{"compound": "Zn4AsPN6", "space_group": "Cm", "method": "r2SCAN meta-GGA", "volume [Å³ per atom]": 11.0}
{"compound": "Ga4InAsN3Sb", "space_group": "Cm", "method": "r2SCAN meta-GGA", "volume [Å³ per atom]": 16.9}
{"compound": "AgCu2SbTe4", "space_group": "I-42m", "method": "MACE-MPA-0 (machine-learned potential)", "volume [Å³ per atom]": 30.5}
{"compound": "CdPb2O2I2", "space_group": "C2/m", "method": "rVV10", "volume [Å³ per atom]": 26.3}